Crystal & Symmetry & Case & Theory & Formation energy [eV per atom] & experimental value \\
\hline
HfSnO3 & Pbam & - & r²SCAN & -2.68 & - \\
RbNaTe5 & Cm, No. 8 & - & r²SCAN & -0.54 & - \\
NiIn18Mo2O36 & P1, No. 1 & - & r²SCANh & -1.72 & - \\
gold & - & no spin & r²SCAN+rVV10 & 0.00 & - \\
SmBiO4 & C2/c, No. 15 & - & r²SCAN & -2.17 & - \\
Mg16Cr7N24Se & Pm, No. 6 & - & r²SCAN & -0.78 & - \\
Hf3SnO8 & P2, No. 3 & - & HSE & -3.12 & - \\
kieserite (MgSO4·H2O) & - & - & r²SCAN+rVV10 & -1.84 & formation enthalpy -1602.1 kJ/mol for MgSO4(H2O), or -1.845 eV/atom (kieserite, 298 K) \\
PbTi15O32 & P-4m2, No. 115 & - & r²SCANh & -3.20 & - \\
SmPtGa3 & I-4m2 & - & r²SCAN & -0.81 & - \\
Y3ZrN4 & Pm-3m, No. 221 & - & r²SCAN & -1.93 & - \\
TaSi31 & Cm, No. 8 & - & r²SCAN & 0.12 & - \\
Ca2YSe3 & P-3m1 & - & r²SCAN+rVV10 & -2.23 & - \\
Ba3Zr2S7 & I4/mmm & - & r²SCAN+rVV10 & -2.21 & - \\
NaPt2Te3 & P-3m1, No. 164 & - & r²SCAN+rVV10 & -0.56 & - \\
ZrTiZnN & Cmcm & - & r²SCAN & -1.22 & - \\